Calculated properties

When gaseous Mg(NH2)(NEt2) (name: amido(diethylamido)magnesium) is calculated with binary-encounter-Bethe (BEB) theory on G0W0 levels//ωB97X-D3(BJ) (remark: not checked against measurements), the total ionisation cross section σ$_{ion}$ for 8 eV electrons is 0.0905 Å², the total ionisation cross section σ$_{ion}$ for 10 eV electrons is 0.768 Å², the total ionisation cross section σ$_{ion}$ for 12 eV electrons is 1.67 Å², the total ionisation cross section σ$_{ion}$ for 15 eV electrons is 3.92 Å², the total ionisation cross section σ$_{ion}$ for 20 eV electrons is 8.52 Å² and the total ionisation cross section σ$_{ion}$ for 30 eV electrons is 14.9 Å².
We ran binary-encounter-Bethe (BEB) theory on G0W0 levels//ωB97X-D3(BJ) on gaseous TeMe(NEt2) (name: (diethylamido)(methyl)tellurium) (remark: not checked against measurements) and found that its total ionisation cross section σ$_{ion}$ for 8 eV electrons is 0.124 Å², its total ionisation cross section σ$_{ion}$ for 10 eV electrons is 1.12 Å², its total ionisation cross section σ$_{ion}$ for 12 eV electrons is 2.34 Å², its total ionisation cross section σ$_{ion}$ for 15 eV electrons is 5.05 Å², its total ionisation cross section σ$_{ion}$ for 20 eV electrons is 10.4 Å² and its total ionisation cross section σ$_{ion}$ for 30 eV electrons is 17.6 Å².